Crystal, Space group, System, Theory, Remark, Result, expt.
orthorhombic PtPdSi2(100) surface, Pmn2_1, t_film = 5.3 Å, PBE, -, mean distance to the nearest neighbour 2.406 Å; distance between the film's outermost nuclei 3.374 Å; shortest distance between two atoms 2.389 Å, -
trigonal ZrTiSn2S8, P3m1, "In_Sn center (site 2 of 2), 1-in-6 replacement", LDA, "doubtful: the moment doesn't fit the electron count, so bands are partly filled on this k-mesh", net spin moment of the cell 0.783 μB; largest spin moment on one atom 0.107 μB, -
monoclinic Hf2VSe6, C2/m, -, PBE+D3(BJ), -, mean spacing of the layers 5.995 Å, -
galena (PbS), Fm-3m, "(001) surface, 11.8 Å film", PBE, -, electron affinity 3.1 eV, PbS (Fm-3m): electron affinity = 4.6 eV (300 K)
orthorhombic zinc germanium nitride(010) surface, -, t_film = 9.6 Å, PBE, -, ionization energy 6.0 eV, -
orthorhombic CdHgSb2S4Cl2, Pmn2_1, -, PET-OMat-S+D3(BJ) (machine-learned potential), -, volume 23 Å³ per atom, -
orthorhombic Zn3MoN4, Pmn2_1, -, PBEsol+U, -, hole mass (harmonic mean over directions) 1.509 m_e, -
BiSbI6, R3, "sheet, 1 layer", HSE06@PBE, -, ionization energy 6.6 eV, -
ZrHfO4, P21/m, "(010) surface, 3.4 Å film", PBE, doubtful: it includes the strain energy of another functional's geometry, surface energy 0.9 J/m², -
W2MoS4Se2, Cm, "sheet, 2 layers", PBE+D3(BJ), doubtful, ionization energy 5.6 eV, -
ScNbC2, R-3m, -, PBEsol, without LO-TO splitting, highest zone-center phonon 699 cm⁻¹, -
Bi3Sb3Se4S2, P3m1, -, LDA, -, density of states within about 0.4 eV of the Fermi level 0.166 states/eV per atom, -
TaW2Mo2N5, P-6m2, "V substituting for W, 1 in 8", PBE, -, lattice constant a 2.886 Å; lattice constant c 14.32 Å; mean distance from the doped site to its 6 nearest neighbours 2.159 Å; change in volume per atom -0.785 %, -
tantalum carbide, -, "slab model of the (001) surface, roughly 9 Å in thickness, outermost Ta sites occupied by Hf", PW91, -, density of states within about 0.2 eV of the Fermi level 0.258 states/eV per atom, -
ferroelectric LiTaO3, R3c, "(11-20) surface, 7.7 Å film", HSE06@PBE, -, calculated band gap 4.9 eV, bulk LiTaO3 (R3c): band gap = 4.7 eV
InSbSe2Te, -, "Sn_Sb center in a sheet, with 25% tin", PBE, doubtful, work function 5.1 eV, -